Task: estimate the PBEsol at r2SCAN's lattice result for a carbon interstitial adjacent to a substitutional tin atom in diamond (carbon) (charge +1, Cs symmetry, local vibrational mode: the 3rd highest of 4 found about its light atoms, mostly of atoms other than the defect's C) (remark: the defect has a further local mode, which wasn't calculated).
Answer: harmonic wavenumber ν̃ 1410 cm^-1

Q: What does ωB97M-V//ωB97X-D3(BJ) give for the gas-phase dissociation CrO2(OiPr)2⁻ → CrO2(OiPr)⁻ + OiPr (remark: not checked against measurements; the double hybrid and the other functionals disagree)?
A: The dissociation energy at 0 K is 3.04 eV.

Q: What does BEEF-vdW on rev-vdW-DF2 geometries give for an ordered monolayer of the alcohol C10H5F17O (R-OH → RO* + H*, R = 1H,1H,2H,2H-perfluorodecyl, H* on a surface anion) on bare (10-10)-oriented AlN surface (surface density 2.16 molecules per nm², 1 in each cell) (remark: not checked against measurements)?
A: The per-molecule reaction energy ΔE_r (from the uncoated surface and gaseous reactant, ΔE_r < 0 favorable) is -3.74 eV.

Q: What does DFT-PBEsol give for the band of the bend of OH bonded to two Hf (the 2nd highest in wavenumber of 7 such; one mode per cell) at the reacting site after the step O-HfCl3* + H2O → O-HfCl2(OH)* + HCl (earlier: HfCl4 binds at O-H and loses Cl as HCl) on OH-terminated amorphous HfO₂ (6.7 OH nm⁻²) (computational cell 1.2 nm² in area) (remark: such values missed their lab check in r2SCAN+rVV10; one small patch, and a learned potential made the glass; the product may have lower forms)?
A: The band position (harmonic approximation) is 958 cm^-1.

Task: estimate the rev-vdW-DF2 result for the NbCl₅* → NbCl₄* + Cl* step on NbSi₂(10-12) with Si termination and 7.8 Cl per nm² preadsorbed (slab area 1.53 × 10⁻¹⁴ cm² per cell) (remark: this method missed its lab check on clean surfaces' barriers; the surface itself rearranges; the layer has a lower arrangement that the search missed; the saddle has no imaginary mode on a rigid slab; the layer rearranges into a higher form than its reference, and a lower one may exist).
Answer: activation energy (E_a) relative to the adsorbed reactant state 2.34 eV

Q: What does harmonic transition-state theory on RPBE//rev-vdW-DF2 give for the reaction chd* → cyclo[CH2CHCHCHCHCH]* + H* on Ir(111) precovered with 2.5 Me-amd per nm² (1.61 nm² cell, Me-amd: N,N'-dimethylacetamidinate, chd: 1,3-cyclohexadiene) (remark: may be too fast, as any rise to the separated fragments isn't counted; the reactant is unbound in this method, so this means little)?
A: The decadic logarithm of the forward rate coefficient in s⁻¹ at 200 °C is 4.2, the decadic logarithm of the forward rate coefficient in s⁻¹ at 300 °C is 5.7 and the decadic logarithm of the forward rate coefficient in s⁻¹ at 400 °C is 6.8.

Q: What does rev-vdW-DF2 give for the band of the O-H stretch of OH bonded to Si (one mode per cell) at the reacting site before the step O-H* + O-MoO2Cl* → (O)2MoO2* + HCl (earlier: MoO2Cl2 binds at O-H and loses Cl as HCl) on Si(100)-(2×1) with coadsorbed OH and H (one pair per dimer, all OH along one edge of the dimer row) (computational cell 1.2 nm² in area) (remark: not checked against measurements)?
A: The surface-normal component of the infrared intensity per cell is 13 km/mol.

Q: What does RPBE give for interstitial Cu at the Σ5 (310)[001] symmetric tilt grain boundary in rock-salt TiN (solute coverage of one atom per 0.57 nm²) (remark: not checked against measurements)?
A: The ground-state-site segregation energy from an interstitial site in bulk TiN (negative if energetically favourable) is -5.35 eV.

Task: estimate the TASK result for an As vacancy near the interface of Al2O3 on cation-terminated In0.5Ga0.5As(001) (7.9 Å into the In0.5Ga0.5As from interface 1, the upper cation-terminated (001) face of In0.5Ga0.5As against Al2O3) (remark: one site in one model; a metastable level in HSE06; the same calculation in HSE06 missed its lab check).
Answer: defect transition level (+1/0) above E_V of In₀.₅Ga₀.₅As 0.62 eV and defect transition level (0/-1) above E_V of In₀.₅Ga₀.₅As 0.64 eV

Task: estimate the LAK with a full core hole on r2SCAN geometries result for an O atom (neighbours Ga at 1.84 Å (which has 4 O), In at 2.09 Å (5 O), In at 2.30 Å (6 O)) in amorphous In-Ga mixed oxide with a molar In-to-Ga ratio of 3:1 (defect-free, melt-quenched sample 8, broadened by 1 eV, energy scale aligned to the experimental peak of ZnO) (remark: not checked against measurements; a learned potential made the glass).
Answer: O K-edge absorption intensity at the top of peak 1 of 3 (as a cross section) 0.83 Mb, cross section at the 2nd of 3 maxima in the O K-edge NEXAFS 0.86 Mb and σ_abs at the 3rd of 3 O K-edge peaks 0.61 Mb

Q: What does r2SCAN+rVV10//rev-vdW-DF2 give for the reaction HCl* → Cl* + H* on Ni-terminated δ-Ni2Si(100) (axes b < a < c) precovered with 2.9 PF3 per nm² (1.05 nm² cell) (remark: the same calculation in rev-vdW-DF2 missed its lab check on clean surfaces' barriers)?
A: The activation energy (E_a) relative to the adsorbed reactant state is 0.08 eV and the E_a of the reverse step, with the products adsorbed apart as the reference is 1.12 eV.

Q: What does ωB97M-V/SMD//B3LYP-D4 give for Si(OH)₃–OSi(OSiH₃)₃ + H₃O⁺(aq) (Si–O acid hydrolysis, SiO₂ cluster model) (associative pathway, 3 additional explicit waters, etchant concentration 1 mol/L) (remark: this method missed its lab check; the change with temperature is unreliable; probably too high, as the hydronium must stay beside the bond)?
A: The free energy of activation ΔG_act (80 °C, max. rise from reactants or any prior minimum) is 98.5 kJ/mol, the log10 of the Eyring rate constant per bond (s⁻¹) at 80 °C and 1 M etchant is -1.7, the free energy of activation ΔG_act (160 °C, max. rise from reactants or any prior minimum) is 116.2 kJ/mol and the log10 of the Eyring rate constant per bond (s⁻¹) at 160 °C and 1 M etchant is -1.1.

Q: What does DFT-HSE06 give for a substitutional sulfur impurity at the oxygen site adjacent to a substitutional fluorine impurity at the oxygen site in alpha-quartz silica (total magnetic moment 1 μB for q = 0 and 0 μB for q = -1, metastable configuration at q = -1) (remark: one charge is never the lowest (negative U); one vibration describes it poorly; such values missed their lab check)?
A: The S (q = 0, from the q = -1 geometry) is 120, the 1D effective phonon energy ħΩ, charge 0, 0/-1 CCD is 20 meV, the S (q = -1, from the q = 0 geometry) is 56, the 1D effective phonon energy ħΩ, charge -1, 0/-1 CCD is 26 meV and the PL FWHM (0 K, hole capture, initial charge -1) is 0.63 eV.

Task: estimate the DFT-HSE06 result for an ordinary Ge–Ge bond with 2 extra H atoms near the interface of GeO₂ with Ge(001) (1.1 Å from interface 1 on the Ge side) (remark: one site in one model; not checked against measurements).
Answer: E(products) − E(reactants) for passivation by atom exchange with molecular H₂, with ε_F at germanium midgap 0.49 eV

Task: estimate the r2SCAN with half a core hole result for an O atom (of a hydroxyl; neighbours Zn at 1.98 Å (which has 4 O), Zn at 2.07 Å (5 O), Zn at 2.40 Å (5 O); H at 0.977 Å; 0.98 Å from the defect) at interstitial H (charge +1; as a hydroxyl; nearest metals Zn at 2.4 Å, Zn at 2.5 Å, Zn at 2.6 Å, Zn at 2.8 Å and Zn at 2.8 Å) in amorphous Ga-Zn mixed oxide with a molar Ga-to-Zn ratio of 1:5 (broadening = 1 eV, energy calibrated to expt. ZnO peak) (remark: such values missed their lab check; a learned potential made the glass).
Answer: onset energy of the oxygen K-edge NEXAFS spectrum at the 0.25 Mb level 533.50 eV, spectral centroid E_c of the oxygen K-edge absorption in the range 528 to 548 eV 540.11 eV, X-ray absorption peak energy E_p (O K edge, 1st of 5 peaks) 536.0 eV, hν at the 2nd of 5 O K-edge absorption maxima 537.7 eV, E_peak (O K-edge absorption, peak 3 of 5) 540.8 eV and photon energy of the 4th of 5 absorption maxima at the oxygen K edge 542.7 eV

Q: What does HISS give for a missing oxygen atom adjacent to a substitutional gallium impurity at the aluminum site in α-alumina (total spin moment of 1 μB in the +1 charge state and 0 μB in the 0 charge state) (remark: one charge is never the lowest (negative U); such values missed their lab check)?
A: The vertical photoluminescence energy for electron capture at charge +1 is 3.56 eV, the vertical defect-to-conduction-band transition energy, initial charge 0 is 7.48 eV, the vertical emission energy for radiative hole capture at charge state 0 is 1.97 eV and the vertical photoionization energy for hole emission from charge state +1 is 5.88 eV.